First-principles data

With LDA (VWN), we obtain for HfTe₂ (hafnium telluride) (P6₃mc) (P = 3 GPa) an electronic density of states near the Fermi level (within about 0.2 eV) of 0.321 states/eV per atom. With MS-B86bl, we obtain for WRh₄ intermetallic (I4/mmm) an electronic density of states near the Fermi level (within about 0.2 eV) of 1.004 states/eV per atom. With SCAN+rVV10, we obtain for CaLaSe₂ (calcium lanthanum selenide) (P4/mmm) an electronic density of states near the Fermi level (within about 0.2 eV) of 0.322 states/eV per atom and an average Fermi velocity of 7.272 10⁵ m/s. With DFT-PBEsol, we obtain for Ta₄C₂PS (P6̄m2) an electronic density of states near the Fermi level (within about 0.2 eV) of 0.368 states/eV per atom, a Voigt–Reuss–Hill shear modulus of 125.8 GPa, an aggregate Young's modulus Y (VRH) of 321.4 GPa, a stiffness matrix element C11 of 382.1 GPa, a stiffness matrix element C12 of 118.5 GPa and a stiffness matrix element C13 of 197.9 GPa. Calculations on Ge₃C (P3m1) (ε_biax = -1.6% in the (101̄0) plane) with DFT-r2SCAN yield an electronic density of states near the Fermi level (within about 0.2 eV) of 0.137 states/eV per atom, an isotropically averaged Drude plasma energy of 2.414 eV, a (ρλ)_avg over directions of 47.09 10⁻¹⁶ Ω m², an E_strain of 6.499 meV/atom, a ⟨σ∥⟩ (tension positive) of -3.860 GPa and an average Fermi velocity of 4.085 10⁵ m/s. Calculations on V2Al3 (C2/m) with DFT-PBEsol yield an electronic density of states near the Fermi level (within about 0.2 eV) of 0.402 states/eV per atom, a Voigt–Reuss–Hill shear modulus of 90.37 GPa, an aggregate Young's modulus Y (VRH) of 222.0 GPa, an isotropically averaged Drude plasma energy of 3.494 eV, a (ρλ)_avg over directions of 18.41 10⁻¹⁶ Ω m² and a Poisson's ratio from the Hill-averaged bulk and shear moduli of 0.228. Calculations on Ti₄TaV₃Mn₂ intermetallic (Amm2) with BEEF-vdW yield an electronic density of states near the Fermi level (within about 0.2 eV) of 1.555 states/eV per atom. Calculations on Sr2Zn (I4/mcm) with OFR2 yield an electronic density of states near the Fermi level (within about 0.2 eV) of 1.041 states/eV per atom. Calculations on La₂RhPd intermetallic (P4/mmm) with DFT-HSE06 yield an electronic density of states near the Fermi level (within about 0.2 eV) of 0.533 states/eV per atom. Calculations on WPt₅ intermetallic (P6̄2m) with DFT-PBEsol yield an electronic density of states near the Fermi level (within about 0.2 eV) of 1.071 states/eV per atom, a Voigt–Reuss–Hill shear modulus of 83.05 GPa, an aggregate Young's modulus Y (VRH) of 228.5 GPa, a stiffness matrix element C11 of 456.1 GPa, a stiffness matrix element C12 of 233.5 GPa and a stiffness matrix element C13 of 226.2 GPa. Calculations on PtAuAg₂ intermetallic (P6̄m2) with DFT (LDA) yield an electronic density of states near the Fermi level (within about 0.2 eV) of 0.316 states/eV per atom and an average Fermi velocity of 9.852 10⁵ m/s. With HSE12s, we obtain for NbMo₂Si₆ (niobium molybdenum silicide) (C222) an electronic density of states near the Fermi level (within about 0.2 eV) of 0.226 states/eV per atom. With optB88-vdW, we obtain for 1T-PtSe2 (P-3m1) an electronic density of states near the Fermi level (within about 0.2 eV) of 0.192 states/eV per atom and an average Fermi velocity of 3.496 10⁵ m/s. Calculations on Si3C (R3m) (at 7.5 GPa) with r2SCAN+rVV10 (remark: doubtful: the result may owe much to the strain of another method's geometry) yield an electronic density of states near the Fermi level (within about 0.2 eV) of 0.194 states/eV per atom and an average Fermi velocity of 8.515 10⁵ m/s. Calculations on Li₅Cd₄ intermetallic (P3̄m1) (same cell size and shape as Li₅In₄) with DFT-r2SCAN yield an electronic density of states near the Fermi level (within about 0.2 eV) of 0.362 states/eV per atom. Calculations on Sc₂Ni₂Si (scandium nickel silicide) (Immm) (ε_biax = -2.25% in the (001) plane) with DFT-PBEsol yield an electronic density of states near the Fermi level (within about 0.2 eV) of 0.835 states/eV per atom, an E_strain of 13.15 meV/atom and a ⟨σ∥⟩ (tension positive) of -6.407 GPa.